Simulation summary

Formula & Case & Functional & Remark & Result \\
\hline
biaxially strained (+1.5%) clean Si(001)-(2×1) & reaction Ge (adatom) + Si (top layer) → Ge (top layer) + Si (adatom) (an adatom's exchange into the top layer), surface cell area 2.44 nm² & r2SCAN+rVV10 & a bare dimer is flat rather than buckled in some state; on this stretched face a flat dimer may be lower & zero-point vibrational contribution to the energy of reaction 0.00 eV \\
otherwise clean Si(001)-2×1, with one Ga atom just under the site & reaction H* + H* → H2(g) (recombinative desorption) at neighbouring atoms of two dimers in one row (Si-H and Si-H), 2.36 nm² cell & r2SCAN+rVV10 & a bare dimer is flat rather than buckled in some state; other bonds change too & ZPE correction to the reaction energy, with separated products as the final state -0.16 eV \\
SiBCN glass (H atomic fraction 8%, model stoichiometry Si$_{28}$B$_{24}$N$_{54}$C$_8$H$_{10}$) & reaction Si-C + HBr → Si-Br + H-C of one molecule with one Si-C bond, at one 1.77 Å bond picked for a low product, with the attacked Si bonded to 2 N and 1 C, and the leaving C to 1 B and 2 Si at angles of 110° and 117° to the bond & r2SCAN+rVV10 & the glass is a bond-switching model; other bonds change too; this glass's gap and easiest reactions may be those of defects; the molecule splits at another bond first; the attacked bond doesn't fully break & zero-point energy correction to the reaction energy (relative to the free gas and the empty glass) 0.16 eV \\
amorphous HfSiO4 & reaction Hf-O + HCl → Hf-Cl + H-O of one molecule with one Hf-O bond, at one 2.24 Å bond picked as typical, with the attacked Hf bonded to 6 O, and the leaving O to 1 Si and 2 Hf at angles of 104° and 127° to the bond & r2SCAN+rVV10 & a learned potential made the glass; other bonds change too; the molecule splits at another bond first; the attacked bond doesn't fully break & zero-point energy correction to the reaction energy (relative to the free gas and the empty glass) 0.16 eV \\
adsorbate-free Mo(110) & reaction MoCl5 → MoCl4* + Cl* (dissociative adsorption), surface cell area 1.12 nm² & r2SCAN+rVV10 & other bonds change too & ZPE contribution to the overall reaction energy, from the separated reactants to the product 0.01 eV \\
Co(0001) bearing 7.1 terrace Cl per nm² & etch step *CoCl2 + *Cl → CoCl3(g) (the Co is an adatom, and takes Cl from the terrace), surface unit cell of 0.84 nm² & r2SCAN+rVV10 & the open-shell product is less sure & ZPE correction to ΔE$_r$ to the separated products -0.03 eV \\
W(110) bearing 0.9 terrace F per nm² & etch step *WF2 + *F → WF3(g) (the W is an adatom, and takes F from the terrace), surface unit cell of 1.13 nm² & r2SCAN+rVV10 & the open-shell product is less sure & ZPE correction to ΔE$_r$ to the separated products -0.03 eV \\
bare Al(111) & reaction MoO2Cl2 → MoOCl2* + O* (dissociative adsorption), 1.10 nm² cell & r2SCAN+rVV10 & other bonds change too & ZPE contribution to the overall reaction energy, from the separated reactants to the product 0.03 eV \\
otherwise adsorbate-free Si(001)-(2×1) & reaction SiH2* → SiH* + H* (decomposition of an adsorbed fragment; the group's H moves to a surface Si atom that is two bonds from its site) bridging the two atoms of one dimer (Si and Si), surface cell area 2.36 nm² & r2SCAN+rVV10 & the path was followed in a higher electronic state & zero-point vibrational contribution to the energy of reaction -0.02 eV \\
Au(111) bearing 0.9 terrace Br per nm² & etch step *Au + *Br → AuBr(g) (the Au is an adatom, and takes Br from the terrace), surface unit cell of 1.16 nm² & r2SCAN+rVV10 & another form of the site takes a further ligand with no barrier & ZPE correction to ΔE$_r$ to the separated products -0.02 eV \\
otherwise bare Si(001)-2×1 with one P atom in the nearest like top site that isn't bonded to the site & reaction Cl* + H* → HCl(g) (recombinative desorption) at the two atoms of one dimer (Si-Cl and Si-H), surface cell area 2.36 nm² & r2SCAN+rVV10 & - & ZPE correction to the reaction energy, with separated products as the final state -0.08 eV \\
monolayer MoS2 & etch step F2(g) → 2 F (together on 1 S) (F2 breaking its F-F bond), surface unit cell of 1.40 nm² & r2SCAN+rVV10 & - & ZPE(product) − ZPE(separated reactants) 0.05 eV \\
adsorbate-free Ru(0001) & reaction Pt(MeCp)Me3 → Pt(MeCp)Me2* + Me* (dissociative adsorption), surface cell area 1.01 nm² & r2SCAN+rVV10 & the path was followed in a higher electronic state & ZPE contribution to the overall reaction energy, from the separated reactants to the product -0.11 eV \\
hydroxylated α-Al$_2$O$_3$(0001) with 15.3 bridging OH/nm² & reaction O-H* + Al(OiPr)3 → O-Al(OiPr)2* + iPrOH (first ligand exchange), surface cell area 1.37 nm² & r2SCAN+rVV10 & other bonds change too & zero-point vibrational contribution to the energy of reaction, from isolated reactants to isolated products -0.01 eV \\
otherwise H-saturated Ge(001)-2×1 with in-plane strain ε∥ = −3.0% & reaction Cl* + H* → HCl(g) (recombinative desorption) at neighbouring atoms of two dimers in one row (Ge-Cl and Ge-H), surface cell area 2.41 nm² & r2SCAN+rVV10 & - & ZPE correction to the reaction energy, with separated products as the final state -0.06 eV \\
amorphous Si3N4 with 4.3 NH2 and 4.3 NH per nm² & reaction N-H* + HfCl4 → N-HfCl3* + HCl (first ligand exchange), 1.16 nm² cell & r2SCAN+rVV10 & its edge-sharing tetrahedra may be unusually reactive; one patch of a glass that a learned potential made & zero-point vibrational contribution to the energy of reaction, from isolated reactants to isolated products -0.10 eV \\
α-cristobalite SiO2(101) with 4.9 single silanols per nm² & etch step (*O)3ZrF + HF(g) + H2O(g) → (*O)2ZrF2···*OH + H2O(g) (HF adding across the Zr-O back bond, with H2O as the proton's relay; Zr in place of the reacting Si atom), 1.63 nm² cell & r2SCAN+rVV10 & - & vibrational zero-point energy of the separated products relative to that of the separated reactants 0.11 eV \\
MgAl$_2$O$_4$ in non-crystalline form & reaction Mg-O + H2O → Mg-OH + H-O of one molecule with one Mg-O bond, at one typical 2.05 Å bond of the attacked MgO5 unit, leaving-group O attached to 3 Al and 1 Mg, its other bonds at 96°, 111° and 114° to this one & r2SCAN+rVV10 & a learned potential made the glass; other bonds change too; the attacked bond doesn't fully break & zero-point energy correction to the reaction energy (relative to the free gas and the empty glass) 0.15 eV \\
phosphorus-doped oxide (PSG) with 1 P per 8 Si (Si$_{32}$P$_4$O$_{74}$ cell) & reaction P-O + NH3 → P-NH2 + H-O of one molecule with one P-O bond, single representative site, bond length 1.57 Å, bond angle 134° at the leaving O, nearest neighbors 4 O for the attacked P and 1 P and 1 Si for the leaving O & r2SCAN+rVV10 & the glass is a bond-switching model; other bonds change too & zero-point energy correction to the reaction energy (relative to the free gas and the empty glass) 0.11 eV \\
HfO$_2$ in non-crystalline form & reaction Hf-O + HCl → Hf-Cl + H-O of one molecule with one Hf-O bond, attack on Hf bonded to 7 O, cleaving one typical 2.1 Å bond to O that links 3 Hf, at 110° and 118° to that bond & r2SCAN+rVV10 & a learned potential made the glass; other bonds change too; the molecule falls apart with no barrier; the attacked bond doesn't fully break & zero-point energy correction to the reaction energy (relative to the free gas and the empty glass) 0.17 eV \\
bare TiN(100) surface & reaction MoCl5 → MoCl4* + Cl* (dissociative adsorption), surface cell area 1.16 nm² & r2SCAN+rVV10 & - & ZPE contribution to the overall reaction energy, from the separated reactants to the product 0.05 eV \\
bare RuO$_2$(110) surface & etch step Cl2(g) → 2 Cl (each on 1 Ru) (Cl2 breaking its Cl-Cl bond), surface unit cell of 1.18 nm² & r2SCAN+rVV10 & r2SCAN+rVV10's magnetism here may be an artefact & ZPE(product) − ZPE(separated reactants) 0.05 eV \\
Pt(111) bearing 0.9 terrace F per nm² & etch step *PtF5 + *F → PtF6(g) (the Pt is an adatom, and takes F from the terrace), surface unit cell of 1.07 nm² & r2SCAN+rVV10 & its electronic state is in doubt; other bonds change too; the open-shell product is less sure & ZPE correction to ΔE$_r$ to the separated products 0.01 eV \\
Nb(110) bearing 4.9 terrace Cl per nm² & etch step *NbO + *Cl → NbOCl(g) (the Nb is an adatom, and takes Cl from the terrace), surface unit cell of 1.23 nm² & r2SCAN+rVV10 & the open-shell product is less sure & ZPE correction to ΔE$_r$ to the separated products -0.04 eV \\